{"formula": "the third transition state in the aqueous cleavage of the Ti-N bond of Ti(OH)3-NH2 (a cluster model of the oxidised surface of a nitride of Ti) by HF2⁻", "case": "3 further explicit waters, etchant at 1 mol/L, a path on which the metal first binds the new group; at this point: Ti-N breaks", "xc": "ωB97M-V/SMD//B3LYP-D4", "WBI of the Ti–N bond to the leaving group": 0.05, "intrinsic atomic orbital partial charge on the central titanium atom [e]": 1.45, "IAO charge q(N) of the leaving atom [e]": -0.86}